AlGa6La (P4/mmm), Sn-for-Ga substitution (next to 2 Al and 3 Ga), site fraction 1/24 by DFT-PBEsol → density of states within about 0.4 eV of the Fermi level 0.353 states/eV per atom